crystal  symmetry  method  remark  result
intermetallic Y3Pd4Ga4  #71  PET-MAD-S 1.6 (machine-learned potential)  -  Hill-averaged shear modulus GH 28.80 GPa; Young's modulus (Voigt–Reuss–Hill average) 78.91 GPa; Poisson's ratio (Voigt–Reuss–Hill average) 0.370; polycrystalline longitudinal sound velocity 4.236 km/s; transverse wave speed cT in a polycrystalline solid 1.924 km/s; θD from the mean sound velocity 242.7 K
Ta3NbW8  Cm  PET-OMAD-S (machine-learned potential)  -  Hill-averaged shear modulus GH 92.76 GPa; Young's modulus (Voigt–Reuss–Hill average) 247.6 GPa; ω_max(Γ) of the simulation cell 238.6 cm^-1; enthalpy of mixing ΔH_mix from the Cmcm end members TaW2 and NbW2 0.859 meV per atom; Poisson's ratio (Voigt–Reuss–Hill average) 0.335; polycrystalline longitudinal sound velocity 4.567 km/s
intermetallic VAu8  #139  MACE-MPA-0 (machine-learned potential)  not the ground state  Hill-averaged shear modulus GH 25.41 GPa; Young's modulus (Voigt–Reuss–Hill average) 71.59 GPa; C11 159.2 GPa; C12 109.0 GPa; C13 122.3 GPa; C33 149.9 GPa
magnesium cadmium zinc selenide (MgCdZnSe3)  #44  PET-OMat-S (machine-learned potential)  -  Hill-averaged shear modulus GH 18.96 GPa; Young's modulus (Voigt–Reuss–Hill average) 50.21 GPa; Poisson's ratio (Voigt–Reuss–Hill average) 0.324; polycrystalline longitudinal sound velocity 4.005 km/s; transverse wave speed cT in a polycrystalline solid 2.042 km/s; θD from the mean sound velocity 227.9 K
intermetallic Ta2Nb2Ir5  #71  MACE-MPA-0 (machine-learned potential)  -  Hill-averaged shear modulus GH 107.3 GPa; Young's modulus (Voigt–Reuss–Hill average) 284.3 GPa; ω_max(Γ) of the simulation cell 191.1 cm^-1; enthalpy of mixing ΔH_mix from the I4/mmm end members Ta4Ir5 and Nb4Ir5 -10.40 meV per atom; Poisson's ratio (Voigt–Reuss–Hill average) 0.324; polycrystalline longitudinal sound velocity 4.853 km/s
intermetallic Ta2W3Mo4  #164  PBEsol  -  Hill-averaged shear modulus GH 127.3 GPa; Young's modulus (Voigt–Reuss–Hill average) 331.9 GPa; C11 445.7 GPa; C12 186.3 GPa; C13 216.7 GPa; C33 407.3 GPa
intermetallic Nb4Ir5  #139  MACE-MPA-0 (machine-learned potential)  -  Hill-averaged shear modulus GH 108.3 GPa; Young's modulus (Voigt–Reuss–Hill average) 287.0 GPa; C11 398.6 GPa; C12 207.7 GPa; C13 219.9 GPa; C33 359.6 GPa
Ti7C2N5  #12  SevenNet-0 (machine-learned potential)  -  Hill-averaged shear modulus GH 153.5 GPa; Young's modulus (Voigt–Reuss–Hill average) 390.6 GPa; Poisson's ratio (Voigt–Reuss–Hill average) 0.273
intermetallic Ti10Sn7  #162  PET-OMAD-S (machine-learned potential)  -  Hill-averaged shear modulus GH 57.42 GPa; Young's modulus (Voigt–Reuss–Hill average) 145.5 GPa; C11 190.0 GPa; C12 75.84 GPa; C13 49.09 GPa; C33 208.9 GPa
Zr2SiGeO8  #119  SevenNet-0 (machine-learned potential)  -  Hill-averaged shear modulus GH 81.24 GPa; Young's modulus (Voigt–Reuss–Hill average) 213.7 GPa; C11 341.4 GPa; C12 73.41 GPa; C13 129.5 GPa; C33 409.4 GPa
intermetallic RhCo2Ni  #139  SevenNet-l3i5 (machine-learned potential)  -  Hill-averaged shear modulus GH 93.38 GPa; Young's modulus (Voigt–Reuss–Hill average) 248.3 GPa; C11 314.8 GPa; C12 241.5 GPa; C13 190.5 GPa; C33 314.4 GPa
silver aluminum gallium sulfide (Ag3Al2GaS6)  #157  PET-OMAD-S (machine-learned potential)  -  Hill-averaged shear modulus GH 31.03 GPa; Young's modulus (Voigt–Reuss–Hill average) 82.81 GPa; ω_max(Γ) of the simulation cell 418.1 cm^-1; enthalpy of mixing ΔH_mix from the P3m1 end members AgAlS2 and AgGaS2 0.252 meV per atom; Poisson's ratio (Voigt–Reuss–Hill average) 0.334; polycrystalline longitudinal sound velocity 5.042 km/s